First-principles data

BaYMn4P4 (P4/mmm), at 4.5 GPa
functional: PBEsol
change in volume: -3.630 %